DFT results

At the RPBE on PBEsol geometries level, interstitial B at the 1/2⟨110⟩ 60° dislocation in Cu (Fm-3m) (Burgers vector 1/2⟨110⟩, line along ⟨110⟩, glide plane (111), one defect per 7.6 Å of line) (remark: the same calculation in r2SCAN missed its lab check) shows a segregation energy to the dislocation, sign chosen so that positive means attraction of 0.59 eV.
At the HSE06+D3(BJ)//r²SCAN+rVV10 level, a single Cu adatom on bare rutile TiO2(110) (unreacted with the surface) (remark: the same calculation in r2SCAN+rVV10 missed its lab check; the program warned about an electronic state; depends on the slab's thickness) shows an adatom binding energy Eb, free-atom reference (positive = bound) of 1.45 eV.
According to r²SCAN ΔSCF on r²SCAN+rVV10 geometries, a Hf atom (in Cl3HHfInO2; bonded to O and 3 Cl, and to O of the surface) of the adsorbed product of the step In-O-H* + HfCl4 → In-O-HfCl3* + HCl (earlier: InMe3 binds at O-H and loses Me as CH4, then H2O replaces the grafted group's Me with OH, releasing CH4 (twice)) on α-cristobalite SiO2(101) with 4.9 Q³ silanols/nm² (surface coverage 0.61 nm⁻²) (remark: its lab check passed, but had no case like this; its calibration, in a metal, may not carry over; the product may have lower forms; less sure for a transition metal in a compound) has a Hf 4f7/2 core ionization energy (relative to the vacuum level of the surface with no adsorbate, calibrated using one experimental peak) of 22.81 eV.
According to RPBE ΔSCF on r²SCAN+rVV10 geometries, a C atom (bonded to 3 H and In; one of 3 alike) of intact adsorbed InMe3 on 0.25 ML O(hcp)/Ru(0001)-(2×2) (surface coverage 0.99 nm⁻²) (remark: its lab check passed, but had no case like this; at best metastable, as a reacted form is lower) has a C 1s binding energy (referenced to the Fermi level, calibrated to one measured line) of 282.61 eV.
At the r²SCAN+SOC level, Hf2Au (I4/mmm) (r2SCAN structure) shows a ⟨vF⟩ of 6.42 ×10⁵ m/s.
According to scalar-relativistic CCSD(T), the helium–silicon neutral-atom pair in isolation (collision treated classically, repulsive wall only, lowest state found, as a function of relative translational energy) (remark: not checked against measurements) has a transport cross-section σtr at E = 100 eV of 1.11 Å², a transport cross-section σtr at E = 300 eV of 0.485 Å², a transport cross-section σtr at E = 1000 eV of 0.144 Å² and a transport cross-section σtr at E = 3000 eV of 0.0414 Å².
According to r²SCAN-D4//ωB97X-D3(BJ), gaseous GeH2Br2 (name: dibromogermane) (remark: this method's mean absolute error is over its lab check's limit; an electronic state is unsure) has a vertical ionisation energy (VIE) of 10.13 eV.
According to r²SCAN-D4//ωB97X-D3(BJ), the dissociative attachment of a free electron to MoF3 (gas phase, products MoF2⁻ and F) (remark: not checked against measurements; a ground state's spin is unsure) has a thermochemical threshold Eth(0 K) of 4.14 eV.
According to ωB97X-D3(BJ), gaseous B(OMe) (name: methoxoboron) has a r(B-O) of 1.286 Å.
According to RPBE//r²SCAN+rVV10, the reaction Br* + H* → HBr(g) (recombinative desorption) at the two atoms of one dimer (Ge-Br and Ge-H) on hydrogen-passivated (2×1) reconstruction of the silicon (001) surface, outside the reaction site (surface cell area 2.36 nm²) (remark: not checked against measurements) has a reaction energy to the separated products of 1.72 eV, an energy of reaction to the adsorbed products (desorption not included) of 1.70 eV and an E_des (product) of 0.01 eV.
According to DFT-r2SCAN, a Zn atom (neighbours O at 1.85, 1.87 and 2.05 Å; H at 1.81 Å; nearest metal Zn at 2.91 Å; 1.81 Å from the defect) at interstitial H (charge 0; as H on metal; nearest metals Zn at 1.8 Å, Zn at 1.8 Å, Zn at 2.0 Å, Zn at 2.6 Å and Ga at 2.8 Å) in gallium zinc oxide (amorphous, 1 Ga per 2 Zn) (remark: a learned potential made the glass; the structure isn't a minimum in HSE06; the isotropic part lacks core polarization; this form is never the stable one in HSE06) has an isotropic ⁶⁷Zn hyperfine coupling constant of -31.6 MHz, a smallest-magnitude ⁶⁷Zn A-tensor principal component of -20.6 MHz, a principal ⁶⁷Zn hyperfine coupling constant of intermediate magnitude of -30.7 MHz and a principal ⁶⁷Zn hyperfine coupling constant of largest magnitude of -43.4 MHz.
At the r²SCAN+rVV10 level, a pseudomorphic Ag monolayer on Mo(110) (remark: the clean slab's structure differs between functionals; the added element's arrangement is assumed) shows an εd (surface-layer Ag, EF = 0) of -4.49 eV.
According to r²SCAN+rVV10, Co(CO)3(NO) adsorption on Si(100)-2×1 with a single Cl on each atom of every dimer (associative (non-dissociative) adsorption at 0.85 nm⁻²) has a shortest adsorbate-surface Co(ads)···Cl(surf) contact (non-bonded) of 3.63 Å.
At the RPBE ΔSCF on r²SCAN+rVV10 geometries level, a surface Rh atom (bonded to 9 Rh, and to C of the adsorbate; 0.1 Å above the adsorbate-free surface's top heavy atom) beside reacted ZnEt2 (split into C2H5Zn (on Rh) and C2H5 (on Rh)) on bare Rh(111) (coverage 1.01 per nm²) (remark: its lab check passed, but had no case like this; other products may be lower) shows a Rh 3d5/2 binding energy (referenced to the Fermi level, calibrated to one measured line) of 307.04 eV and a Rh 3d5/2 chemical shift referenced to the substrate's own Rh 3d5/2 line of -0.18 eV.
At the HSE06//r²SCAN+rVV10 level, the reaction HF(g) → HF(surface, split or whole) on hydroxylated wurtzite ZnO(0001), with 5.6 bridging OH per nm², after adsorbing 5.5 HF per nm² (1.08 nm² cell) (remark: not checked against measurements; a rebuilt layer, which a real surface needn't reach; the polar slab has an unscreened field) shows an average reaction energy from zero to this coverage of -1.45 eV and a mean reaction energy between 3.7 nm⁻² and this coverage of -1.32 eV.
At the DFT-r2SCAN level, an In atom (bonded to 6 O; 2.56 Å from the defect) at interstitial H (charge +1; as a hydroxyl; nearest metals Ga at 2.3 Å, In at 2.6 Å, In at 2.8 Å, In at 3.0 Å and In at 3.0 Å) in indium gallium oxide (amorphous, 3 In per 1 Ga) (remark: not checked against measurements; a learned potential made the glass; without the cell's charged background, about 0.2 eV higher per unit of positive charge; with the core hole its sign may differ) shows an In 1s XPS binding energy shift (initial-state approximation) referenced to the mean of all In sites in the defect-free film of 0.03 eV and an In 1s binding energy shift in the initial-state approximation, relative to the same atom without the defect of 0.08 eV.
At the optB88-vdW//rev-vdW-DF2 level, SiHCl3/MoSi2(10-11) (hexagonal phase, Si termination) (remark: the same calculation in rev-vdW-DF2 missed its lab check on binding energies) shows a Gibbs adsorption energy within the harmonic approximation at 200 °C and 10 Pa of 0.67 eV, a Gibbs adsorption energy within the harmonic approximation at 300 °C and 10 Pa of 0.90 eV and a Gibbs adsorption energy within the harmonic approximation at 400 °C and 10 Pa of 1.13 eV.
At the DFT-r2SCAN level, Ti substituting for Al at the Σ5 (310)[001] symmetric tilt grain boundary in RhAl with the CsCl structure (substitutional at an Al site 1.3 Å from the GB plane, one solute per 0.84 nm²) (remark: not checked against measurements) shows a segregation energy from substitutional solution in the RhAl bulk (negative when the solute is bound) of 0.07 eV.
At the PBE0-D3(BJ)//ωB97X-D3(BJ) level, the gas-phase ion-pair formation e⁻ + CH2F2 → CH2F⁺ + F⁻ + e⁻ (remark: not checked against measurements) shows a thermochemical threshold Eth(0 K) of 10.91 eV.
At the DFT-r2SCAN level, Gd at the Si position in 3C-SiC (F-43m) shows a Bader charge of the Gd atom in charge state 0 of 1.66 e and a Bader charge of the Gd atom in charge state -1 of 1.63 e.
According to transition-state theory on rev-vdW-DF2//r²SCAN+rVV10, the reaction [C4H12NSi]* + Mo(CO)6 → [C4H12NSi]Mo(CO)5* + CO at a full inhibitor layer of bis(dimethylamino)dimethylsilane (bound by SiMe2(NMe2)2 + H* → SiC4H12N* + C2H7N; 1.8 per nm²) on amorphous Al2O3 with 7.2 OH per nm² (1.11 nm² cell, gas at 10 Pa) (remark: not checked against measurements; an unconfirmed saddle; one patch of a glass that a learned potential made; the slab has a lower form; with estimated vibrations) has a log10 of the first-order rate constant for reaction of the adsorbed species, in s⁻¹, at 250 °C of -6.0.
At the r²SCAN+rVV10 level, a polar o-phase (Pca21) Hf0.5Zr0.5O2 (100) film with 6 layers of metal ions and vacuum on both sides (Ps along c, interleaved Hf and Zr atomic layers, double-sided HCl adsorption, 1 per side per 26 Å² cell) (remark: not checked against measurements) shows a surface energy γ (mean of both faces, relative to the crystal and free HCl at 0 K) of 0.77 J/m^2, an excess energy over the bulk monoclinic (P21/c) polymorph and free HCl molecules at 0 K of 244.1 meV per cation, a bulk energy of the parent phase with respect to monoclinic P21/c bulk of 38.7 meV per cation and an adsorption energy per HCl relative to the bare film (negative if favorable) of -1.750 eV.
According to optB88-vdW//rev-vdW-DF2, C2/CoSi2(111) (Si-terminated) (remark: the same calculation in rev-vdW-DF2 missed its lab check) has a formation energy (reference species: CH4(g), H2(g)) of 4.05 eV.
According to HISS, Cr on Ga's site in InGaZnO4 (P2/m) (with its cations ordered, net spin 1 μB at charge +2 and 2 μB at charge +1) (remark: such values missed their lab check) has a vertical emission energy for radiative capture of an electron by the defect in charge state +2 of 2.32 eV and a vertical photoionisation energy for hole release from charge state +2 of 1.73 eV.